compound & space group & case & functional & result \\
\hline
orthorhombic ZrGeO4 & Cmmm & - & rigid-ion Morse (force field) & shear modulus (VRH average) 135.2 GPa; Young's modulus (Voigt–Reuss–Hill average) 348.5 GPa; Poisson's ratio νH in the Hill approximation 0.288; longitudinal acoustic velocity (polycrystalline average) 8.932 km s⁻¹; shear sound speed (polycrystalline) 4.870 km s⁻¹; θD from the mean sound velocity 725.9 K \\
TeOI2 & P21/c & at 1 GPa & r2SCAN-L & conduction-band effective mass 0.99 m_e \\
trigonal PtSnVS6 & P3m1 & - & LDA & net spin moment 0.12 Bohr magnetons per atom \\
monoclinic NiTi4Hf2Sb & Pm & (100) in-plane biaxial strain of -1.6% & r2SCAN & maximum first-shell bond length around titanium 3.208 Å; (100) out-of-plane strain 1.081 % \\